First-principles data

DFT-PBEsol predicts that triclinic Sr8Pt2PdAu (P-1, triclinic) has a mean distance from Au to its 6 nearest neighbours of 3.063 Å.